First-principles data

Crystal; Space group; Case; Functional; Remark; Result
NiCN2; P-6m2; -; PBEsol+DMFT; -; "largest lasting moment of a d shell in the paramagnet 1.705 μB; largest instantaneous moment of a d shell 1.792 μB"
CrPb4 intermetallic; Im-3m, No. 229; -; PBEsol+DMFT; not the ground state; "largest lasting moment of a d shell in the paramagnet 3.912 μB; largest instantaneous moment of a d shell 4.067 μB"
YMn2Cd intermetallic; R3m, No. 160; -; PBEsol+DMFT; -; "largest lasting moment of a d shell in the paramagnet 1.317 μB; largest instantaneous moment of a d shell 2.437 μB; mass enhancement of the quasiparticles 2.010"
Y3Fe2Mg intermetallic; P4/mmm, No. 123; -; PBEsol+DMFT; -; "largest lasting moment of a d shell in the paramagnet 1.121 μB; largest instantaneous moment of a d shell 2.002 μB; mass enhancement of the quasiparticles 1.966"
CoMn3Ni4; P4/mmm; -; PBEsol+DMFT; not the ground state; "largest lasting moment of a d shell in the paramagnet 2.289 μB; largest instantaneous moment of a d shell 2.869 μB"
Zr3TiTa4Si4 (zirconium titanium tantalum silicide); I4mm, No. 107; -; PBEsol+DMFT; -; "largest lasting moment of a d shell in the paramagnet 0.167 μB; largest instantaneous moment of a d shell 1.620 μB; mass enhancement of the quasiparticles 1.039"
MnCo5As (manganese cobalt arsenide); P4/mmm, No. 123; -; PBEsol+DMFT; -; "largest lasting moment of a d shell in the paramagnet 1.238 μB; largest instantaneous moment of a d shell 2.390 μB; mass enhancement of the quasiparticles 1.931"
Ta3MoSi2C2; P3m1; -; PBEsol+DMFT; -; "largest lasting moment of a d shell in the paramagnet 0.099 μB; largest instantaneous moment of a d shell 1.728 μB; mass enhancement of the quasiparticles 1.029"
Zr3PtNi2Zn3 intermetallic; P-62m, No. 189; -; PBEsol+DMFT; -; "largest lasting moment of a d shell in the paramagnet 0.039 μB; largest instantaneous moment of a d shell 1.025 μB; mass enhancement of the quasiparticles 1.049"
ε-tetramanganese nitride; -; uniaxially strained by +0.5% along [001]; PBEsol+DMFT; -; "largest lasting moment of a d shell in the paramagnet 3.858 μB; largest instantaneous moment of a d shell 3.950 μB"
TiNiGe; Pnma; -; PBEsol+DMFT; -; "largest lasting moment of a d shell in the paramagnet 0.098 μB; largest instantaneous moment of a d shell 1.627 μB; mass enhancement of the quasiparticles 1.224"
TiIrCoAl intermetallic; F-43m, No. 216; under 12 GPa pressure; PBEsol+DMFT; -; "largest lasting moment of a d shell in the paramagnet 0.622 μB; largest instantaneous moment of a d shell 1.544 μB; mass enhancement of the quasiparticles 1.995"
LaRhNiZn intermetallic; R3m, No. 160; -; PBEsol+DMFT; -; "largest lasting moment of a d shell in the paramagnet 0.087 μB; largest instantaneous moment of a d shell 1.113 μB; mass enhancement of the quasiparticles 1.204"
hexagonal chromium disilicide; -; (0001)-plane biaxial strain: -1%; PBEsol+DMFT; -; "largest lasting moment of a d shell in the paramagnet 0.089 μB; largest instantaneous moment of a d shell 1.801 μB"
VMo2 intermetallic; I4/mmm, No. 139; -; PBEsol+DMFT; -; "largest lasting moment of a d shell in the paramagnet 0.107 μB; largest instantaneous moment of a d shell 1.814 μB; mass enhancement of the quasiparticles 1.153"
Ba3NiO4 (barium nickel oxide); R-3c, No. 167; uniaxially strained by -1.2% along [11-20]; PBEsol+DMFT; -; "largest lasting moment of a d shell in the paramagnet 1.883 μB; largest instantaneous moment of a d shell 1.928 μB"